Calculated properties

[MS2] TiVSi₂ in #65, [001] axis strained uniaxially by +3%: DOS near E_F (about ±0.2 eV) = 0.629 states/eV per atom, mean Fermi velocity ⟨v_F⟩ = 3.481 10⁵ m/s, applied uniaxial stress (σ > 0 for tension) = 4.748 GPa
[DFT-PBEsol] PtRu₃ in #221, at the lattice parameters of Fe₃Pt: average nearest-neighbor distance ⟨d_NN⟩ = 2.597 angstrom, mean distance between the ruthenium site and the 12 closest atoms = 2.597 angstrom
[SevenNet-l3i5+D3(BJ) (machine-learned potential)] Sc5GaN6 in P2/m: cell volume per atom = 11.0 Å³ per atom
[r²SCAN+D3(BJ)] Al₄TeSeS₂ in #156, under 3 GPa pressure: cell parameter a = 3.681 angstrom, c = 15.58 angstrom, D_calc = 3.438 g/cc, average nearest-neighbor distance ⟨d_NN⟩ = 2.408 angstrom, minimum distance from Te to its nearest neighbors = 2.563 angstrom, maximum distance from Te to its first-shell neighbors = 2.563 angstrom
[DFT (LDA)] Mg₄SSeTe₂ in #111, (001)-plane biaxial strain: -1%: cell volume per atom = 27.4 Å³ per atom
[vdW-DF-C09] Li₂SbPO₆ in #148: cell volume per atom = 9.1 Å³ per atom
[rigid-ion Morse (force field)] Sn2GeSiO8 in Imm2, -2.4% biaxial strain in the (001) plane: cell volume per atom = 10.1 Å³ per atom
[LDA (VWN)] Tl₂ClI in #38: computed lowest direct bandgap = 1.486 eV
[MACE-MPA-0 (machine-learned potential)] SnPbSe₂ in #166: cell volume per atom = 29.0 Å³ per atom
[rSCAN] Zr₂N in #136, at the lattice parameters of Ti₂N: computed band gap E_g = 0.00 eV
[DFT-PBEsol] hcp Rb in #194 (remark: without LO-TO splitting): highest optical phonon frequency at Γ = 48 cm⁻¹
[PET-OMat-S (machine-learned potential)] GaSc4N5 in R-3m: elastic stiffness constant C44 = 87.88 GPa, Hill-averaged Poisson ratio = 0.269, longitudinal acoustic velocity (polycrystalline average) = 8.481 km/s, S-wave velocity of the polycrystalline material = 4.767 km/s, θ_D from elastic constants = 706.1 K